Computed values

PbSCl (space group C2/m) was studied in r2SCAN+rVV10, where its crystallographic density Dx equals 5.49 g/cm³, its decomposition energy ΔEd (compound minus competing phases) equals 36 meV/atom and its cohesion energy equals 3.42 eV per atom.
ClF5 (space group Pnma, orthorhombic) was studied in diffusion Monte Carlo on cohesion (with LDA's fixed nodes), where its E_coh (DMC) equals 1.34 eV per atom.
Fe2KSe2 (space group I4/mmm, tetragonal) was studied in PBEsol, where its maximum on-site magnetic moment equals 0.96 Bohr magnetons, its magnetization equals 0.00 T, its absolute value of the spin polarization at EF equals 0.0 % and its energetic preference for ferromagnetism over the lowest-lying alternative ordering equals -70 meV per magnetic atom.
Within r2SCAN, Ag3Bi2LiO6 (space group C2, monoclinic) is found to have an average volume per atom of 15.7 Å3/atom.
Within PBE, CaIn2P2 (space group R-3m, rhombohedral) is found to have a formation energy of -0.61 eV per atom.
Within r2SCAN, FeSiV2 (space group Ama2, orthorhombic) is found to have a crystallographic density Dx of 6.40 g/cm³ and a density of states at the Fermi level of 0.72 per eV per atom.
SrV4O9 (space group P4/n) was studied in r2SCAN+U, where its maximal altermagnetic spin-splitting energy equals 0.07 eV, its avg. altermagnetic splitting ΔE_avg equals 0.024 eV and its energy of the lowest non-altermagnetic order relative to the lowest altermagnetic order equals -0.1 meV per magnetic atom.
CaN3Y3 (space group Pm-3m, cubic) was studied in r2SCAN, where its crystallographic density Dx equals 4.90 g/cm³, its decomposition energy ΔEd (compound minus competing phases) equals 331 meV/atom, its cohesion energy equals 5.46 eV per atom and its density of states at the Fermi level equals 0.08 per eV per atom.
Within PET-MAD, harmonic, on a structure that the potential relaxed and DFT didn't, Ag3BiS3 (space group P-1, triclinic) is found to have a minimum optical mode frequency at Γ from a machine-learning force field (MLFF, imaginary modes negative) of 27 cm^-1, a ML-potential frequency of the top Gamma-point phonon excluding the LO shift of 294 cm^-1, a lowest cell-doubling zone-boundary phonon frequency (MLIP, imaginary modes shown as negative) of 16 cm^-1, a largest imaginary phonon frequency from a machine-learning potential (given as negative, 0 if none) of 0 cm^-1, a MLIP maximum phonon frequency of 306 cm^-1 and an average phonon frequency from a machine-learning interatomic potential of 132 cm^-1.
Within r2SCAN, LiMnNiSi (space group F-43m) is found to have an average volume per atom of 11.6 Å3/atom.
Within r2SCAN, LiO8U3 (space group Amm2, orthorhombic) is found to have a shear modulus G of 58 GPa and a Young's modulus E of 156 GPa.
Within r2SCAN+U, CrUO6 (space group Ama2) is found to have a formation energy of -2.44 eV per atom.
AcI6Pr (space group P-6, hexagonal) was studied in PET-OMat, harmonic (on a structure that the potential relaxed and DFT didn't), where its minimum optical mode frequency at Γ from a machine-learning force field (MLFF, imaginary modes negative) equals 45 cm^-1, its ML-potential frequency of the top Gamma-point phonon excluding the LO shift equals 107 cm^-1, its lowest cell-doubling zone-boundary phonon frequency (MLIP, imaginary modes shown as negative) equals 18 cm^-1, its largest imaginary phonon frequency from a machine-learning potential (given as negative, 0 if none) equals 0 cm^-1, its MLIP maximum phonon frequency equals 136 cm^-1 and its average phonon frequency from a machine-learning interatomic potential equals 75 cm^-1.
Within r2SCAN, Cs2LiRbSn4 (space group Cmcm, orthorhombic) is found to have a theoretical band gap of 1.20 eV.
Within PBE, BaCuNdS3 (space group Cmcm, orthorhombic) is found to have an average volume per atom of 24.7 Å3/atom.
Within r2SCAN, TaRu2B (space group Fm-3m) is found to have a formation energy of -0.09 eV per atom.
Within HSE06, N3Na2Re (space group Cmc2_1, orthorhombic) is found to have a theoretical band gap of 2.70 eV.
CrN2W (space group Cmcm, orthorhombic) was studied in r2SCAN, where its shear modulus G equals 123.9 GPa and its Young's modulus E equals 323 GPa.
HfI5Na (space group C2/m, monoclinic) was studied in r2SCAN, where its crystallographic density Dx equals 4.68 g/cm³, its decomposition energy ΔEd (compound minus competing phases) equals 10 meV/atom and its cohesion energy equals 3.13 eV per atom.
In3K4Pt5 (space group Amm2, orthorhombic) was studied in r2SCAN, where its crystallographic density Dx equals 9.03 g/cm³, its decomposition energy ΔEd (compound minus competing phases) equals 68 meV/atom, its cohesion energy equals 3.57 eV per atom and its density of states at the Fermi level equals 0.43 per eV per atom.
Within r2SCAN, Co2Hf3PdSn3 (space group P-62m, hexagonal) is found to have an average volume per atom of 18.1 Å3/atom.
Within r2SCAN+U, MnMo2O4 (space group Cmcm, orthorhombic) is found to have a maximum on-site magnetic moment of 4.19 Bohr magnetons, a magnetization of 0.00 T and an energetic preference for ferromagnetism over the lowest-lying alternative ordering of -185 meV per magnetic atom.
Within HSE06, PdBr2 (space group R-3m) is found to have a theoretical lowest direct bandgap of 1.93 eV.
Cu2Fe3S10 (space group P2/m, monoclinic) was studied in PBE, where its average volume per atom equals 15.9 Å3/atom.